First-principles data

[r2SCAN+rVV10, for one domain at 0 K] LiCaScN2 [P3m1]: size of the longitudinal piezoelectric coefficient d along c = 2.1 pC/N
[r2SCAN+rVV10] KNaP2O6 [P1, No. 1]: volume = 14 Å³ per atom
[r²SCAN] RhPdH4 [P4/mmm]: volume = 7 Å³ per atom
[r²SCAN] lithium gadolinium iridium hydride (LiGdIrH6) [F-43m, No. 216]: density = 7.08 g/cm³, energy above competing phases = 41 meV/atom, cohesive energy = 3.52 eV/atom, states at Fermi level = 0.20 per eV per atom
[r2SCAN with independent particles and G0W0's gap] calcium titanium tin oxide (Ca2TiSnO6) [P2_1/c, No. 14]: electronic permittivity by independent particles = 4.08, Abbe number = 30.1, spread of the onset of absorption between polarisations = 0.69 eV, absorption coefficient at 230 nm = 17.29 per μm
[linear response in PBEsol] 312 MAX phase Ti3GeC2: electron-phonon coupling λ = 0.24
[r²SCAN] hexagonal InGaO3 [P63/mmc]: density = 6.71 g/cm³, energy above competing phases = -2 meV/atom, cohesive energy = 4.72 eV/atom
[HSE06] lead sulfide (PbS) [P6_3/mmc, No. 194]: band gap by HSE06 = 0.33 eV [experimental value: PbS (phase not stated): band gap 0.41 eV (bulk crystal)]